DFT results

ferroelectric SrBi2Ta2O9, Ta-site Pt, with the pure elements as reservoirs | DFT-HSE06 (remark: a lower state may be missing; a hybrid suits this metal reservoir poorly; not checked against measurements) | E_f(q = -3, E_F = E_VBM) 17.89 eV
AlSb (F-43m) with a substitutional germanium concentration of 1.1×10²¹ cm⁻³ (6.25% of the antimony sublattice), periodic array of neutral dopants, at the undoped r2SCAN+rVV10 lattice, no spin-orbit coupling | LAK on r²SCAN geometries (remark: the same calculation in HSE06 missed its lab check) | optical effective mass of the undoped host at the same hole concentration in the rigid-band approximation 0.446 mₑ | bare plasma frequency ω_p of the pristine host under rigid-band p-type doping to the same carrier density 1.82 eV
amorphous Ga2O3, H atom (neighbours Ga at 1.58 Å (which has 3 O), Ga at 1.73 Å (5 O); nearest O at 2.46 and 2.48 Å) at an O vacancy with one H 3.4 Å away (charge 0; as H on metal; the missing O was bonded to 3 Ga; the metals nearest to the vacant site are Ga at 2.2 Å, Ga at 2.4 Å, Ga at 2.6 Å, Ga at 3.1 Å and Ga at 3.3 Å) | HSE06 on r²SCAN geometries (remark: not checked against measurements; a learned potential made the glass; this form is never the stable one in HSE06) | ¹H isotropic hyperfine parameter a 9.3 MHz | principal hyperfine parameter A_ii of ¹H (smallest in magnitude) 8.0 MHz | ¹H A-tensor principal value (middle by absolute value) 8.8 MHz | ¹H HFCC (largest-magnitude principal component) 11.1 MHz
S on Si's site with added H near the interface of SiO2 on Si0.75Ge0.25(001) strained to Si, 3.9 Å into the Si0.75Ge0.25 from interface 1 | DFT-HSE06 (remark: one site in one model; this method missed its lab check) | thermodynamic charge-state transition energy (+1/0) from the valence band top of Si0.75Ge0.25 0.78 eV
amorphous In-Ga-Zn oxide (In:Ga:Zn = 5:1:6), Zn atom (bonded to 4 O; 3.76 Å from the defect) at interstitial H (charge -1; as H on metal; nearest metals Zn at 1.7 Å, In at 1.9 Å, Zn at 2.2 Å, Zn at 3.3 Å and Zn at 3.3 Å) | DFT-r2SCAN (remark: such values missed their lab check; a learned potential made the glass; usually not the lowest form at this charge) | ⁶⁷Zn C_Q 14.5 MHz | quadrupolar asymmetry parameter η_Q 0.65
Si3H8 adsorbed on Si-terminated C54-TiSi2(111) precovered with 13.2 F per nm², 1.36 nm² cell | rev-vdW-DF2 (remark: the surface itself rearranges; the layer rearranges into a lower form than its reference; it may split as it lands; the layer has a lower arrangement that the search missed; the search may have missed a lower arrangement of the layer; may include a further rebuilding of the surface; the layer is metastable) | max. Si-H bond length (adsorbate) 1.50 Å | Si–Si bond length in the adsorbate 2.34 Å
gas-phase protolysis Ir(CH2CHCHCH2)Cp + HCl → Ir(CH2CHCHCH2)Cl + CpH | r²SCAN-D4//ωB97X-D3(BJ) (remark: the same calculation in ωB97M-V missed its lab check on activation energies; the saddle lies below the separated products) | ΔH‡(298 K) relative to separated reactants on the singlet surface 86.2 kJ/mol
Ta2Si (I4/mcm, no. 140), suspended 0.83 nm diameter [100]-oriented nanowire, 21 atoms per repeat, as Ta14Si7 | PBEsol on rescaled r²SCAN geometries (remark: not checked against measurements) | per-atom excess energy E_exc vs. bulk (0 K) 1.447 eV per atom | (E − E_bulk)/A at 0 K (A the nominal surface area) 3.04 J m⁻²
initially bare bixbyite Y2O3(111), after replacing 4.6 O per nm² by S, reaction O(surface) + H2S(g) → S(surface) + H2O(g), 1.94 nm² cell | rev-vdW-DF2//r²SCAN+rVV10 (remark: not checked against measurements; a rebuilt layer, which a real surface needn't reach) | average ΔE of reaction over the coverage range from zero to the present coverage 0.13 eV | ΔE_r averaged over the coverage interval starting at 3.1 nm⁻² and ending at this coverage 0.31 eV
bare rutile TiO2(110), ordered monolayer of the carboxylic acid C12H24O3 (R-COOH → RCOO* + H*, R = 11-hydroxyundecyl, H* on a surface anion) | r²SCAN+rVV10 on rev-vdW-DF2 geometries (remark: not checked against measurements; sensitive to the slab's thickness; a small difference, which magnifies errors) | differential reaction energy per molecule from 2.61 to 3.49 molecules/nm² (negative = favorable) -2.5 eV
a-In-Zn-O (cation ratio In:Zn = 5:1), O atom (bonded to 3 In; 2.86 Å from the defect) at an O vacancy (charge +2; the missing O was bonded to 3 In; nearest metals In at 2.5 Å, In at 2.6 Å, In at 2.6 Å, In at 3.4 Å and In at 3.4 Å) | DFT-r2SCAN (remark: not checked against measurements; a learned potential made the glass; without the cell's charged background, about 0.2 eV higher per unit of positive charge; with the core hole its sign may differ) | O 1s XPS binding energy shift (initial-state approximation) referenced to the mean of all O sites in the defect-free film 0.14 eV | initial-state O 1s core-level binding energy shift relative to the same atom in the defect-free structure 0.36 eV
a-Ti36Al24N40, melt-quenched | DFT-PBEsol (remark: a learned potential made the glass) | closest Al···Al contact 2.45 Å | separation of the closest Al–Ti pair 2.45 Å | separation of the closest Al–N pair 1.76 Å | closest Ti···Ti contact 2.49 Å | separation of the closest Ti–N pair 1.86 Å | closest N···N contact 2.45 Å
a-Ga-Zn-O (cation ratio Ga:Zn = 5:1), Zn atom (bonded to 4 O; 3.67 Å from the defect) at interstitial H (charge -1; as a hydroxyl; nearest metals Ga at 2.4 Å, Ga at 2.6 Å, Zn at 2.7 Å, Ga at 3.0 Å and Ga at 3.2 Å) | HSE06 on r²SCAN geometries (remark: such values missed their lab check; a learned potential made the glass; metals trap two of the electrons; includes a lasting rearrangement of the glass) | ⁶⁷Zn C_Q 12.4 MHz
GaN(10-10) surface with each top-layer Ga capped by one NH2 and each top-layer N by one H, band of the Hf-Cl stretch of Cl bonded to Hf (one mode per cell) at the reacting site after the step N-H* + HfCl4 → N-HfCl3* + HCl, 1.0 nm² cell | DFT-PBEsol (remark: not checked against measurements; the product may have lower forms) | absolute IR intensity A per cell (E-field perpendicular to the surface) 32 km/mol
diffusion of the pair of substitutional Si and a vacancy on Ni sites along the Σ5 (310)[001] symmetric tilt grain boundary in CsCl-type NiAl | DFT-PBEsol (remark: not checked against measurements; a path might leave an antisite behind; a lower path may exist) | migration energy barrier in the [1-30] direction 3.42 eV
diffusion of the Al self-interstitial along the coincidence interface of RuAl(110) with Ti(0001), matched at 10:18 surface cells, rotated by 5.3°, Ti strained by -2.2% and -4.2% | DFT-PBEsol (remark: the same calculation in r2SCAN missed its lab check; an idealized interface; metastable, as the host can rebuild around the defect; a path might leave an antisite behind; may depend on the cell's width; the defect's lowest form includes an antisite, and might come apart) | lowest-direction migration energy relative to bulk 2.37 eV | migration barrier in the easiest direction minus the bulk's, plus the segregation energy -0.32 eV